Simulation summary

r²SCAN+rVV10 predicts that CaLa$_2$TiO$_6$ (space group P2$_1$/c, No. 14) has a calculated band gap of 3.72 eV.

HSE06 predicts that RhAsSe (space group P2$_1$3, No. 198) has a calculated band gap of 1.50 eV.